DFT results

## rhombohedral V2TaC2 in R-3m
r2SCAN meta-GGA results
mean atomic volume: 11.1 Å³/atom

## tetragonal Al3Cu3SiSe8 in P-4
HSE06 hybrid DFT results
mean atomic volume: 22.6 Å³/atom